Calculated properties

HISS gives the (100) surface of K2CdGeO4 in I-4 (5.9 Å film) a calculated smallest direct gap of 4.302 eV.